* KLaSn2O6 (space group P4/mmm): PBE0 computed bandgap 3.8 eV
* Bi3 Ga2 In1 (space group I4̄m2), +1% equibiaxial strain in (001): DFT (PBE) computed bandgap 0.0 eV